Simulation summary

| Compound | Space group | Case | Theory | Bulk modulus [GPa] |
|---|---|---|---|---|
| TiCu$_3$ | Pm$\bar{3}$m, #221 | same cell size and shape as TiPd$_3$ | MACE-MPA-0 (machine-learned potential) | 60 |